Formula, System, Method, Remark, "Closest H···O contact, H of the molecule to O of the surface [Å]", Adsorbate net charge from Bader analysis [e]
amorphous SiO2 with 4.1 OH per nm², "H2 adsorbed on a full inhibitor layer of HCOOH (bound by HCOOH + OH* → CHO2* + H2O; 4.1 per nm²), 1.45 nm² cell", r²SCAN+rVV10, one patch of a glass that a learned potential made; the slab has a lower form, 2.79, 0.01